Calculations on GaCrSe3 (Cmc21, No. 36) with DFT-HSE06 yield a net magnetic moment of 0.60 μB per atom.
With HISS, we obtain for HgMnK2Cl6 (P-1, No. 2) (remark: not the ground state) a net magnetic moment of 0.50 μB per atom.
Calculations on a (100) thin film of Ni7Pd5 (thickness ≈ 12 Å, indexed as {10-12} in the underlying hexagonal cell, Ge substituted for the outermost Pd) with DFT-r2SCAN yield a net magnetic moment of 0.51 μB per atom.
With r2SCAN-L, we obtain for the (010) surface plane of Ni4PtCo2 (Imm2, No. 44) (8.7 Å thin film) a net magnetic moment of 0.98 μB per atom.
With DFT-PBEsol, we obtain for a (100) thin film of RuCr4 (thickness ≈ 10 Å, indexed as {210} in the underlying cubic cell, Ta substituted for the outermost Cr) a net magnetic moment of 0.04 μB per atom.
Calculations on the (010) surface of SrNi2ZnF8 (Cmmm) (10.5 Å film) with DFT-r2SCAN yield a net magnetic moment of 0.33 μB per atom.
Calculations on the (110) surface plane of Co4FeMn5 (P4/mmm, No. 123) (7.9 Å thin film) with DFT-PBEsol (remark: doubtful) yield a net magnetic moment of 1.76 μB per atom.
With rVV10, we obtain for 1T-VS2 a net magnetic moment of 0.19 μB per atom.
With DFT-r2SCAN, we obtain for the (101) surface plane of Ni3Fe2Mn (P4/mmm, No. 123) (9.5 Å thin film) a net magnetic moment of 1.91 μB per atom.
Calculations on a (100) thin film of ZrMn2Ge2 (thickness: approx. 8 Å, indexing: ordered cell, substitution: Fe for outermost Mn) with DFT-HSE06 yield a net magnetic moment of 1.01 μB per atom.
Calculations on the (11-20) surface plane of CrMoC (P3m1, No. 156) (5.9 Å thin film) with TASK yield a net magnetic moment of 0.77 μB per atom.
Calculations on the (100) surface plane of Al2Ga2Mn3 (C2/m, No. 12) (8.1 Å thin film) with DFT-PBEsol yield a net magnetic moment of 1.03 μB per atom.